Calculated properties

With DFT-r2SCAN, we obtain for a neutral vacancy on the ruthenium sublattice in rhombohedral lithium ruthenium hydride (Li4RuH6) (R-3c) (relative to the pure elements, supercell of 44 atoms) a formation energy of 6.58 eV. Calculations on a neutral H vacancy in NaMgIrH6 (F-43m) (36-atom cell, from the pure elements) with PET-OMat-S (machine-learned potential) yield a formation energy of 1.31 eV. With DFT-HSE06, we obtain for a neutral vacancy on the oxygen sublattice in hexagonal scandium gallium oxide (Sc3GaO) (P6_3/mmc) (relative to the pure elements, supercell of 30 atoms) (remark: doubtful: it includes the strain energy of another functional's geometry) a formation energy of 6.20 eV. With PET-OMat-S (machine-learned potential), we obtain for a neutral vacancy on the niobium sublattice in tetragonal Nb-Pd-Cu compound NbPd6Cu (P4/mmm) (relative to the pure elements, supercell of 32 atoms) a formation energy of 3.28 eV. With DFT (LDA), we obtain for a neutral vacancy on the lanthanum sublattice in monoclinic calcium lanthanum nitride (CaLaN4) (C2) (relative to the pure elements, supercell of 24 atoms) (remark: doubtful: it includes the strain energy of another functional's geometry) a formation energy of 4.71 eV. Calculations on a neutral Ge vacancy (site 1 of 2) in HfGe2SiO8 (Pm) (48-atom cell, from the pure elements) with r2SCAN+D3(BJ) yield a formation energy of 12.33 eV. Calculations on a neutral vacancy on the molybdenum sublattice in B2 WMo (Pm-3m) (32-atom simulation cell, W-rich chemical potentials) with DFT-PBEsol yield a formation energy of 3.37 eV. Calculations on a neutral Nb-on-Mo antisite (site 1 of 5) in Nb3Mo5CN7 (Pm) (32-atom cell, from the pure elements) with rev-vdW-DF2 (remark: doubtful: it includes the strain energy of another functional's geometry) yield a formation energy of -1.37 eV.